Simulation summary

| crystal | case | functional | remark | shortest bond length Ti-Si [Å] | longest bond length Ti-Si [Å] | bond length Ti-C (to the adsorbate) [Å] |
|---|---|---|---|---|---|---|
| bare (001) surface of C54-TiSi2 | surface Ti atom (bonded to 8 Si, and to C of the adsorbate; 0.1 Å above the adsorbate-free surface's top heavy atom) beside intact adsorbed MgCp2, adsorbed at an areal density of 0.64/nm² | r²SCAN+rVV10 | the thin slab distorts; the surface is metastable, as it has a lower form; partly dissociated, with a bond stretched by over 18% | 2.62 | 2.92 | 2.40 |